First-principles data

compound & symmetry & case & functional & remark & N(E) within ~0.2 eV of E$_{F}$ [states/eV per atom] \\
\hline
SrMg$_{2}$Y(110) surface & P4/mmm & 5.6 Å slab & HSE06 hybrid DFT & - & 0.686 \\
Ca$_{2}$Pt$_{2}$Pd$_{2}$P$_{3}$(100) surface & I$\bar{4}$m2 & 6.1 Å slab & DFT (PBEsol) & doubtful & 0.469 \\